formula & system & functional & remark & transition-state Bader charge of the reacting Al atom [e] & transition-state Bader charge of the reacting H atom [e] \\
\hline
amorphous Al2O3 with 7.2 OH per nm² & reaction C4H12NOSi* + H2O → C4H13NOSi + OH* at a full inhibitor layer of bis(dimethylamino)dimethylsilane (bound by SiMe2(NMe2)2 + H* → SiC4H12N* + C2H7N; 1.8 per nm²), 1.11 nm² cell & r2SCAN+rVV10 & one patch of a glass that a learned potential made; the slab has a lower form & 2.60 & 0.63 \\